Calculated properties

With HSE06, we obtain for hydrogen in an interstitial position neighboring gallium substituting for silicon (H_i–Ga_Si) in α-quartz SiO2 (charge -1, spin 1/2, about C1 symmetry, nucleus: O with 1 Si at 1.58 Å and 1 Ga at 1.84 Å, 1.84 Å from the atom with the most spin) (remark: this charge is never the stable one) a smallest-magnitude principal value of the ¹⁷O hyperfine tensor of -49.4 MHz, a ¹⁷O HFC principal value A_ii (second largest in magnitude) of -50.1 MHz, a ¹⁷O A-tensor eigenvalue of largest magnitude of -89.0 MHz and an A_iso^core(¹⁷O) of 9.71 MHz.